Pd5Au2Al (I4/mmm) by GGA-PBEsol => electronic density of states near the Fermi level (within about 0.4 eV) 0.662 states/eV per atom
Ta2Co3Al3 (P-4m2) by GGA-PBEsol => electronic density of states near the Fermi level (within about 0.4 eV) 1.018 states/eV per atom, spin polarization near the Fermi level -5.22 %, highest spin magnetic moment among all atomic sites 0.493 μB
Sr2AgZn4Ga3 (P-4m2), neutral Ag-on-Ga antisite defect (5-fold site), 30-atom cell by HSE => electronic density of states near the Fermi level (within about 0.4 eV) 0.334 states/eV per atom
Ag5Sn2 (P-1) by GAM => electronic density of states near the Fermi level (within about 0.4 eV) 0.303 states/eV per atom
Ta6MoC7 (C2/m) by GGA-PBEsol => electronic density of states near the Fermi level (within about 0.4 eV) 0.333 states/eV per atom
In2Ga2BAs5 (R3m), Si incorporated on the As sublattice (next to 1 Ga and 3 In), 5% Si by GGA-PBEsol => electronic density of states near the Fermi level (within about 0.4 eV) 0.101 states/eV per atom
TiTa2NbC4 (P4/mmm), neutral Ta-on-Nb antisite defect, 32-atom cell by r2SCAN-L => electronic density of states near the Fermi level (within about 0.4 eV) 0.323 states/eV per atom
Sr2Ag4SbAs3 (P-4m2) by WC => electronic density of states near the Fermi level (within about 0.4 eV) 0.245 states/eV per atom
Sc8SnSb5 (I-4), neutral Sn-on-Sb antisite defect (site 2 of 2), 28-atom cell by optPBE-vdW => electronic density of states near the Fermi level (within about 0.4 eV) 0.942 states/eV per atom
La6CuSe5 (C2/m), neutral vacancy on the La sublattice (site 2 of 2), 36-atom cell by r2SCAN+SOC => electronic density of states near the Fermi level (within about 0.4 eV) 0.621 states/eV per atom
TiWMo2Si8 (P4/mmm), neutral Si vacancy (next to 1 Mo, 5 Si and 4 Ti), 48-atom cell by HSE => electronic density of states near the Fermi level (within about 0.4 eV) 0.208 states/eV per atom
Sc2Mn2CSi2 (I4/mmm), Nb incorporated on the Sc sublattice, 1 in 10 by r²SCAN (remark: doubtful) => electronic density of states near the Fermi level (within about 0.4 eV) 0.623 states/eV per atom, cell spin magnetic moment 12.09 μB, highest spin magnetic moment among all atomic sites 2.235 μB
Ti4Rh5Cu (P4/mmm), neutral vacancy on the Cu sublattice, 40-atom cell by BEEF-vdW => electronic density of states near the Fermi level (within about 0.4 eV) 0.929 states/eV per atom
Ir5Al6 (C2/m), Cd incorporated on the Al sublattice (12-fold site), 1 in 18 by HSE => electronic density of states near the Fermi level (within about 0.4 eV) 0.196 states/eV per atom
YB6 (Pm-3m), W substituting for Y, 1 in 4 by WC => electronic density of states near the Fermi level (within about 0.4 eV) 0.188 states/eV per atom
BaZn6Si2 (P4/mmm), Ag incorporated on the Zn sublattice (12-fold site), 1 in 24 by GGA-PBEsol (remark: doubtful) => electronic density of states near the Fermi level (within about 0.4 eV) 0.243 states/eV per atom
PdAgO3 (Cmmm) by r²SCAN (remark: doubtful: the average over energy may be far from the value at the Fermi level itself, and can even change the other way) => electronic density of states near the Fermi level (within about 0.4 eV) 0.382 states/eV per atom
TaMoRh8 (Cmmm) by rMS-RPBEl => electronic density of states near the Fermi level (within about 0.4 eV) 1.067 states/eV per atom
Sc6ZnSe5 (C2/m) by HSE => electronic density of states near the Fermi level (within about 0.4 eV) 0.313 states/eV per atom
Sb3Te2 (R-3m) by SOGGA => electronic density of states near the Fermi level (within about 0.4 eV) 0.518 states/eV per atom
Mg4In3Ga2 (C2/m) by GGA-PBEsol => electronic density of states near the Fermi level (within about 0.4 eV) 0.372 states/eV per atom
Fe4Rh4Ni5 (P-1), neutral vacancy on the Ni sublattice (next to 5 Fe, 4 Ni and 3 Rh), 26-atom cell by HSE => electronic density of states near the Fermi level (within about 0.4 eV) 0.354 states/eV per atom, spin polarization near the Fermi level -33.78 %, cell spin magnetic moment 40.82 μB, highest spin magnetic moment among all atomic sites 3.493 μB
Pd3Cu2In (C2/m) by BLYP => electronic density of states near the Fermi level (within about 0.4 eV) 0.284 states/eV per atom
Ta4CN3 (P-6m2), O incorporated on the N sublattice (site 1 of 2), 1 in 12 by MS-B86bl => electronic density of states near the Fermi level (within about 0.4 eV) 0.284 states/eV per atom
copper thiophosphate (Cu3PS4) (P-43m), neutral vacancy on the Cu sublattice, 32-atom cell by HSE => electronic density of states near the Fermi level (within about 0.4 eV) 0.325 states/eV per atom
Y4As3Te (Pmmm), Se incorporated on the Te sublattice, 1 in 4 by r²SCAN => electronic density of states near the Fermi level (within about 0.4 eV) 0.234 states/eV per atom
Ni5Si2 (P2/m) by GGA-PBEsol => electronic density of states near the Fermi level (within about 0.4 eV) 0.609 states/eV per atom
HfAg4 (I4/mmm) by r2SCAN+SOC => electronic density of states near the Fermi level (within about 0.4 eV) 0.523 states/eV per atom
MnPt7Ge2Bi2 (I4/mmm) by BEEF-vdW => electronic density of states near the Fermi level (within about 0.4 eV) 0.531 states/eV per atom, spin polarization near the Fermi level 8.00 %, highest spin magnetic moment among all atomic sites 3.733 μB
silver trifluoride (AgF3) (Im-3), Cl incorporated on the F sublattice, 1 in 24 by HISS => electronic density of states near the Fermi level (within about 0.4 eV) 0.186 states/eV per atom
NiCr2Te4 (I41/amd), Mg incorporated on the Cr sublattice, 1 in 8 by GGA-PBEsol => electronic density of states near the Fermi level (within about 0.4 eV) 0.579 states/eV per atom, spin polarization near the Fermi level 21.44 %, cell spin magnetic moment 16.55 μB, highest spin magnetic moment among all atomic sites 2.820 μB
La5CoSn (P4/mmm) by r²SCAN => electronic density of states near the Fermi level (within about 0.4 eV) 1.116 states/eV per atom